Computed values

γ-polytype InSe (R3m) where N occupies 3.12% of the Se sites, dopant density 5.3 × 10²⁰ cm⁻³, bulk layered crystal, ordered array of neutral dopants, site bonded to 3 In in the upper half of its layer (along z), undoped r2SCAN+rVV10 lattice, site symmetry 3m, no SOC
functional: LAK on r2SCAN+rVV10 geometries
remark: not checked against measurements; another form is close in energy, and other methods may prefer it; its carriers are neither clearly free nor bound; the valence band edge is ill-defined
computed band center of the minority-spin N p states within the gap relative to E_VBM: 0.15 eV
computed bottom of the minority-spin N p level in the gap above the valence band edge: 0.06 eV
computed top of the minority-spin N p impurity band in the band gap, measured from the valence band maximum: 0.27 eV
percent occupancy of the minority-spin N p level in the forbidden gap: 2.0 %
N weight of the minority-spin N p gap level: 38 %